First-principles data

With r2SCAN, we obtain for In6GaP7 (R3) an a of 10.92 Å and a lattice constant c of 20.23 Å. Calculations on Ga substituting for B (site 1 of 3) in hP12-WB2 (P63/mmc) (12.5% Ga) with r2SCAN yield an a of 3.009 Å, a lattice constant c of 15.55 Å and a lattice volume change on a per-atom basis of 11.27 %.